When orthorhombic AlCd$_{3}$Ga$_{2}$Ir$_{6}$ (space group Cmmm, no. 65) is calculated with rev-vdW-DF2 (remark: doubtful: it includes the strain energy of another functional's geometry), the mixing enthalpy with respect to P4/mmm Ir$_{2}$CdAl and P4/mmm Ir$_{2}$CdGa is 1.492 meV/atom.